Within DFT (PBEsol), a neutral copper-on-arsenic antisite in As1 Cu2 O4 (space group I41/amd, #141) (supercell size: 28 atoms) is found to have a DOS within ~0.4 eV of EF of 0.440 states/eV per atom, a spin polarisation near the Fermi level of -16.79 %, a M_tot per cell of 6.766 μB and a maximum local spin moment of 0.549 μB.
Within DFT (r2SCAN), a thin (110)-oriented layer of LaO (lanthanum monoxide) (about 10 Å thick, with neodymium in place of the outermost lanthanum) is found to have a vacuum work function of 2.24 eV.